First-principles data

HfO2 in the tetragonal P42/nmc phase with 3.12% lanthanum and 3.12% tantalum substitution on the cation sublattice, 0 GPa, Hf30LaTaO64 quasirandom supercell, single configuration / DFT (r2SCAN) (remark: not checked against measurements; the tetragonal cell is distorted, and is tetragonal only on average) / ε_∞ (mean) 4.73
gas-phase dissociation AlH2(NMe3) → AlH2 + NMe3 / r2SCAN-D4//ωB97X-D3(BJ) (remark: not checked against measurements) / BDE(0 K) 1.23 eV
α-cristobalite SiO2 (101) with silanol number α_OH = 4.9 nm⁻² (single silanols), surface O atom (bonded to Si, and to Zr of the adsorbate; 0.4 Å below the adsorbate-free surface's top heavy atom) beside the adsorbed product of the step O-Zr(C5H5)(NMe2)2* + H2O → O-Zr(C5H5)(NMe2)(OH)* + HNMe2 (earlier: ZrCp(NMe2)3 binds at O-H and loses NMe2 as HNMe2), coverage 0.61 × 10¹⁴ cm⁻² / r2SCAN ΔSCF on r2SCAN+rVV10 geometries (remark: its lab check passed, but had no case like this; the product may have lower forms) / E_B(O 1s) (adsorbate-free surface E_vac = 0, calibrated to one experimental line) 536.47 eV / O 1s chemical shift referenced to the substrate's own O 1s line -1.50 eV / initial-state part of BE(O 1s) − BE(substrate O 1s) -0.70 eV / screening component of the substrate-referenced oxygen 1s binding-energy shift -0.80 eV
pair of neutral Zr and La atoms in vacuum, lowest-energy electronic solution found, vs. two non-interacting atoms / scalar-relativistic PBE0 (remark: not checked against measurements) / interaction energy at a separation of 1.4 Å 49.74 eV / interaction energy at a separation of 1.5 Å 31.66 eV / interaction energy at a separation of 1.6 Å 19.57 eV / interaction energy at a separation of 1.8 Å 5.816 eV / interaction energy at a separation of 2 Å -0.088 eV / interaction energy at a separation of 2.2 Å -2.185 eV